Relaxed structures from a DFT study of these cases:
- a 2-atom Ti cluster on Si(111), with one H on each top Si atom
- a single Ti adatom on Si(111), with one H on each top Si atom
- a 3-atom Ti cluster on Si(111), with one H on each top Si atom

They can include metastable forms and reference structures, such as a clean host or a free molecule. Learned potentials proposed many of the starting structures, and made any amorphous part.

A slab (H18Si54Ti, net moment 2 μB), relaxed in r2SCAN+rVV10 with the first 27 atoms held:
73
Lattice="11.531 0 0 -5.7655 9.9861 0 0 0 28.5" pbc="T T F"
H 1.922 1.11 2
H 5.766 1.11 2
H 9.609 1.11 2
H 0 4.438 2
H 3.844 4.438 2
H 7.687 4.438 2
H -1.922 7.767 2
H 1.922 7.767 2
H 5.766 7.767 2
Si 1.922 1.11 3.496
Si 5.766 1.11 3.496
Si 9.609 1.11 3.496
Si 0 4.438 3.496
Si 3.844 4.438 3.496
Si 7.687 4.438 3.496
Si -1.922 7.767 3.496
Si 1.922 7.767 3.496
Si 5.766 7.767 3.496
Si 0 0 4.28
Si 3.844 0 4.28
Si 7.687 0 4.28
Si -1.922 3.329 4.28
Si 1.922 3.329 4.28
Si 5.766 3.329 4.28
Si -3.844 6.657 4.28
Si 0 6.657 4.28
Si 3.844 6.657 4.28
Si 3.843 0.007 6.63
Si 7.688 0 6.631
Si 1.93 3.326 6.618
Si 5.762 3.328 6.629
Si 9.605 3.327 6.629
Si 0 6.663 6.629
Si 3.846 6.66 6.63
Si 7.676 6.665 6.638
Si -5.766 9.985 6.63
Si 0.006 2.225 7.394
Si 3.842 2.223 7.42
Si 7.684 2.22 7.417
Si 1.922 5.542 7.396
Si 5.759 5.542 7.43
Si -1.925 5.551 7.403
Si -3.841 8.887 7.429
Si -0.003 8.881 7.415
Si 3.844 8.878 7.421
Si 0.044 2.157 9.73
Si 2.001 5.541 9.734
Si 3.811 2.242 9.756
Si 7.683 2.209 9.77
Si 5.756 5.547 9.79
Si -1.974 5.578 9.761
Si -3.848 8.88 9.789
Si 0.007 8.887 9.766
Si 3.844 8.877 9.776
Si -0.022 4.453 10.367
Si 5.736 1.126 10.523
Si 9.621 1.118 10.526
Si 7.673 4.42 10.545
Si -1.911 7.788 10.544
Si 1.92 7.754 10.524
Si 5.761 7.768 10.55
Si 1.945 1.049 10.694
Si 3.908 4.451 10.716
Ti 1.898 3.337 11.53
H 0.153 4.35 11.927
H 5.745 1.119 12.02
H 9.643 1.131 12.022
H 7.698 4.432 12.04
H 1.918 7.739 12.02
H -1.909 7.762 12.04
H 5.759 7.771 12.046
H 1.923 2.753 13.43
H 2.248 3.465 13.486

A slab (H18Si54Ti, net moment 2 μB), relaxed in PBEsol with the first 27 atoms held:
73
Lattice="11.531 0 0 -5.7655 9.9861 0 0 0 28.5" pbc="T T F"
H 1.922 1.11 2
H 5.766 1.11 2
H 9.609 1.11 2
H 0 4.438 2
H 3.844 4.438 2
H 7.687 4.438 2
H -1.922 7.767 2
H 1.922 7.767 2
H 5.766 7.767 2
Si 1.922 1.11 3.496
Si 5.766 1.11 3.496
Si 9.609 1.11 3.496
Si 0 4.438 3.496
Si 3.844 4.438 3.496
Si 7.687 4.438 3.496
Si -1.922 7.767 3.496
Si 1.922 7.767 3.496
Si 5.766 7.767 3.496
Si 0 0 4.28
Si 3.844 0 4.28
Si 7.687 0 4.28
Si -1.922 3.329 4.28
Si 1.922 3.329 4.28
Si 5.766 3.329 4.28
Si -3.844 6.657 4.28
Si 0 6.657 4.28
Si 3.844 6.657 4.28
Si 3.844 0.007 6.627
Si 7.688 -0.001 6.628
Si 11.53 -0.001 6.625
Si 1.931 3.325 6.614
Si 5.762 3.326 6.625
Si 9.606 3.326 6.626
Si 0.001 6.661 6.626
Si 3.846 6.66 6.624
Si 7.678 6.664 6.637
Si 0.006 2.224 7.385
Si 3.843 2.221 7.413
Si 7.684 2.219 7.41
Si -1.922 5.549 7.401
Si 1.923 5.542 7.385
Si 5.757 5.54 7.419
Si -3.842 8.889 7.421
Si -0.002 8.879 7.409
Si 3.844 8.877 7.415
Si 0.045 2.155 9.716
Si 3.81 2.241 9.745
Si 2.003 5.54 9.716
Si 7.682 2.203 9.759
Si 5.754 5.545 9.776
Si -1.982 5.58 9.758
Si -3.85 8.876 9.78
Si 0.011 8.888 9.758
Si 3.84 8.877 9.767
Si -0.023 4.455 10.342
Si 5.732 1.128 10.509
Si 9.624 1.119 10.511
Si 7.667 4.413 10.532
Si 1.919 7.747 10.512
Si -1.908 7.793 10.533
Si 5.755 7.766 10.536
Si 1.946 1.046 10.687
Si 3.91 4.45 10.715
Ti 1.895 3.338 11.419
H 0.217 4.322 11.916
H 5.742 1.122 12.017
H 9.642 1.13 12.018
H 7.688 4.427 12.039
H 1.919 7.727 12.019
H -1.909 7.768 12.04
H 5.755 7.766 12.043
H 2.014 2.634 13.226
H 2.301 3.392 13.32

A slab (H18Si54Ti, net moment 2 μB), relaxed in rev-vdW-DF2 with the first 27 atoms held:
73
Lattice="11.531 0 0 -5.7655 9.9861 0 0 0 28.5" pbc="T T F"
H 1.922 1.11 2
H 5.766 1.11 2
H 9.609 1.11 2
H 0 4.438 2
H 3.844 4.438 2
H 7.687 4.438 2
H -1.922 7.767 2
H 1.922 7.767 2
H 5.766 7.767 2
Si 1.922 1.11 3.496
Si 5.766 1.11 3.496
Si 9.609 1.11 3.496
Si 0 4.438 3.496
Si 3.844 4.438 3.496
Si 7.687 4.438 3.496
Si -1.922 7.767 3.496
Si 1.922 7.767 3.496
Si 5.766 7.767 3.496
Si 0 0 4.28
Si 3.844 0 4.28
Si 7.687 0 4.28
Si -1.922 3.329 4.28
Si 1.922 3.329 4.28
Si 5.766 3.329 4.28
Si -3.844 6.657 4.28
Si 0 6.657 4.28
Si 3.844 6.657 4.28
Si 3.844 0.006 6.638
Si 1.93 3.325 6.624
Si 5.76 3.326 6.637
Si 9.607 3.326 6.637
Si 0.002 6.66 6.637
Si 3.845 6.658 6.636
Si 7.676 6.664 6.644
Si 1.923 9.985 6.639
Si 5.765 9.985 6.637
Si 0.008 2.223 7.41
Si 3.84 2.222 7.439
Si 7.684 2.219 7.431
Si -1.926 5.55 7.418
Si 1.923 5.539 7.411
Si 5.758 5.54 7.442
Si -3.841 8.886 7.443
Si -0.002 8.879 7.43
Si 3.844 8.876 7.438
Si 0.051 2.152 9.753
Si 3.808 2.241 9.783
Si 7.684 2.204 9.789
Si 2.007 5.535 9.754
Si 5.756 5.543 9.809
Si -1.979 5.579 9.782
Si -3.847 8.879 9.81
Si 0.01 8.885 9.789
Si 3.844 8.875 9.8
Si -0.024 4.453 10.386
Si 5.735 1.126 10.551
Si 9.625 1.118 10.553
Si 7.673 4.415 10.572
Si 1.921 7.747 10.554
Si -1.909 7.788 10.572
Si 5.761 7.765 10.577
Si 1.949 1.042 10.75
Si 3.915 4.448 10.769
Ti 1.894 3.339 11.543
H 0.161 4.347 11.962
H 5.747 1.119 12.057
H 9.64 1.13 12.059
H 7.698 4.428 12.077
H 1.918 7.73 12.059
H -1.907 7.76 12.077
H 5.76 7.767 12.082
H 1.936 2.755 13.449
H 2.26 3.478 13.501
